{"formula": "Nb₃MoS₈", "sg": "Cm", "case": "(100) biaxial strain, ε = +1.2%", "xc": "LDA", "density of states within about 0.4 eV of the Fermi level [states/eV per atom]": 0.526}
{"formula": "HfTa₄NbC₆", "sg": "P3m1", "case": "-2.4% [112̄0] uniaxial strain", "xc": "PBE", "density of states within about 0.4 eV of the Fermi level [states/eV per atom]": 0.293}
{"formula": "Nb₂ZrMoO₈", "sg": "Pmm2", "case": "+1.5% [010] uniaxial strain", "xc": "r²SCAN+rVV10", "remark": "doubtful", "density of states within about 0.4 eV of the Fermi level [states/eV per atom]": 0.839}
{"formula": "AgAlSb₄O₁₂", "sg": "P2/m", "xc": "PBE+U", "remark": "doubtful", "density of states within about 0.4 eV of the Fermi level [states/eV per atom]": 0.064}
{"formula": "RbAg4In6", "sg": "P-6m2", "case": "at 4 GPa", "xc": "r2SCAN", "density of states within about 0.4 eV of the Fermi level [states/eV per atom]": 0.291}
{"formula": "Hf4Co7Ge6", "sg": "Im-3m", "xc": "r2SCAN", "remark": "doubtful: the average over energy may be far from the value at the Fermi level itself, and can even change the other way", "density of states within about 0.4 eV of the Fermi level [states/eV per atom]": 0.391}
{"formula": "Ge2Sn5C5", "sg": "P3m1", "xc": "PBE", "density of states within about 0.4 eV of the Fermi level [states/eV per atom]": 0.313}
{"formula": "Co₄PtSi₁₀", "sg": "C2/m", "xc": "LDA", "density of states within about 0.4 eV of the Fermi level [states/eV per atom]": 0.313}
{"formula": "hexagonal Mg₂Ni", "case": "-3% [0001] uniaxial strain", "xc": "LDA", "density of states within about 0.4 eV of the Fermi level [states/eV per atom]": 0.428, "energy relative to the unstrained cell [meV/atom]": 6.059, "uniaxial stress, positive in tension [GPa]": -4.037}
{"formula": "Ta₃AlC₂", "sg": "P6₃/mmc", "case": "(101̄0) biaxial strain, ε = +1.5%", "xc": "PBEsol", "density of states within about 0.4 eV of the Fermi level [states/eV per atom]": 0.203, "energy relative to the unstrained cell [meV/atom]": 8.790, "mean in-plane stress, positive in tension [GPa]": 7.091}
{"formula": "ZnMn₂Te₄", "sg": "Fd3̄m", "case": "(111) biaxial strain, ε = -1.5%", "xc": "PBE", "density of states within about 0.4 eV of the Fermi level [states/eV per atom]": 0.498, "spin polarisation near the Fermi level [%]": 34.09, "largest spin moment on one atom [μB]": 3.647, "energy relative to the unstrained cell [meV/atom]": 3.609, "mean in-plane stress, positive in tension [GPa]": -1.258}
{"formula": "MoCr3O8", "sg": "P2/m", "case": "-0.8% uniaxial strain along [001]", "xc": "PBE", "density of states within about 0.4 eV of the Fermi level [states/eV per atom]": 0.321, "spin polarisation near the Fermi level [%]": 66.06, "largest spin moment on one atom [μB]": 2.496}